Ca3SnCl8 in R-3m; r2SCAN+rVV10; distance to the convex hull: 41 meV per atom; crystal binding energy relative to isolated atoms: 4.09 eV/atom; density: 2.61 g/cc; SOC-corrected formation energy: -2.366 eV/atom
Pd12Ag3Ge in P4/mmm; r2SCAN; electric field gradient V_zz at Ge: -2.65 ×10²¹ V/m²; EFG asymmetry parameter η at the Ge site: 0.00; absolute value of eQV_zz/h at the germanium nucleus: 12.5 MHz; highest pure quadrupole resonance frequency of germanium: 2.09 MHz
BaMg2Au4Al in R-3m; r2SCAN; bare intraband plasma frequency ħω_p: 4.68 eV; smallest principal Drude plasma energy ħω_p: 3.00 eV; plasmonic figure of merit −ε′/ε″ at 633 nm: 0.47; fraction of incident sunlight absorbed by an opaque specimen: 32 %; T_lum (film thickness 10 nm): 20 %; width of the hyperbolic region: 0.00 eV
Zr3CuAl3Ge2 in P-62m; r2SCAN; Re(ε) at 633 nm: 9.1; imaginary part of the dielectric constant at a wavelength of 633 nm: 24
chloroform in Pnma; r2SCAN+rVV10; hole eff. mass (b direction): 2.5 m_e; hole eff. mass (c direction): 4.6 m_e; hole effective mass along the a axis: 13 m_e
Rb2Zn3PtF12 in R-3m; r2SCAN; ΔE(VB1–VB2): 0.94 eV
Na3FePd2O6 in P-1; r2SCAN+U; average Bader charge of Na: 0.87 e; average Bader charge of Fe: 1.88 e; average Bader charge of Pd: 1.19 e; average Bader charge of O: -1.14 e
KNa2PuO5 in Immm; r2SCAN; V/N: 15 Å³ per atom
SrRu2Ga2B in P4/mmm; r2SCAN; interband ε_2 at 3 eV: 9.7; interband ε_2 at 5 eV: 7.7
BaY2Se4 in Cmcm; r2SCAN+rVV10; electric field gradient V_zz at Ba: 7.29 ×10²¹ V/m²; EFG asymmetry parameter η at the Ba site: 0.08; absolute value of eQV_zz/h at the barium nucleus: 41.6 MHz; highest pure quadrupole resonance frequency of barium: 20.8 MHz; electric field gradient V_zz at Y: -4.96 ×10²¹ V/m²; EFG asymmetry parameter η at the Y site: 0.36
ScTiZn2 in P4/mmm; r2SCAN; Re(ε) at 633 nm: 3.5; imaginary part of the dielectric constant at a wavelength of 633 nm: 19
La2SbTe in P4/mmm; r2SCAN+rVV10; CIELAB lightness L*: 62; a*: -1; CIELAB b*: -1; C*: 1
ScHf4Rh5 in P4/mmm; r2SCAN (remark: elastically unstable); elastic stiffness C11: 171 GPa; elastic stiffness C12: 177 GPa; elastic stiffness C13: 171 GPa; elastic stiffness C33: 190 GPa; elastic stiffness C44: 57.8 GPa; elastic stiffness C66: 56.9 GPa
C3HO6Tb in Pnma; r2SCAN+rVV10 shifted to the HSE06 gap; n (E ∥ a, λ = 589 nm): 1.72; index of refraction for b-polarized light (589 nm): 1.74; index of refraction for c-polarized light (589 nm): 1.72
Th4GeAsSe2 in P2/m; r2SCAN+rVV10; Se 4p PDOS at E_F (states/eV/Se atom): 0.062
Ca2NiPt4Ga3 in P-4m2; r2SCAN; ⟨V_Bader⟩(Ca): 13.2 Å^3; ⟨V_Bader⟩(Ni): 13.8 Å^3; ⟨V_Bader⟩(Pt): 24.3 Å^3; ⟨V_Bader⟩(Ga): 14.2 Å^3
As2O5 in P212121; r2SCAN; elastic stiffness C11: 222 GPa; elastic stiffness C12: 77.5 GPa; elastic stiffness C13: 75.1 GPa; elastic stiffness C22: 89.5 GPa; elastic stiffness C23: 90.1 GPa; elastic stiffness C33: 150 GPa
C6H9N3O5 in P-1; r2SCAN + spin-orbit coupling; spin-orbit-induced spin splitting in the valence band: 0.00 meV; VB spin-splitting coefficient α: 0.00 eV Å; conduction-electron spin splitting: 0.00 meV; conduction-band spin-splitting coefficient α: 0.00 eV Å
Gd4Si2O7S3 in I41/amd; r2SCAN; electric field gradient V_zz at Si: -2.62 ×10²¹ V/m²; EFG asymmetry parameter η at the Si site: 0.97
AgMgInSe3 in Cm; r2SCAN+rVV10; Pugh's ratio B/G: 3.89; longitudinal wave speed c_L: 3.76 km/s; transverse elastic wave velocity v_t: 1.64 km/s; average elastic wave velocity v_m: 1.85 km/s; Debye temperature θ_D: 184 K; κ_min: 0.43 W m⁻¹ K⁻¹
Cs3Rb2InBr6 in C2/m; r2SCAN+rVV10; V/N: 43 Å³ per atom
Rb2TlCdBr6 in P21/c; r2SCAN+rVV10; V/N: 34 Å³ per atom
SrFe2F6 in C2/m; r2SCAN+U; Fe 3d PDOS per atom integrated over occupied states: 6.1; centre of gravity of the occupied Fe 3d states with respect to the top of the valence band: -3.31 eV; F 2p PDOS per atom integrated over occupied states: 5.8; centre of gravity of the occupied F 2p states with respect to the top of the valence band: -5.17 eV
Ba4CoRe2O12 in R-3m; r2SCAN+U; bulk modulus B_0: 108 GPa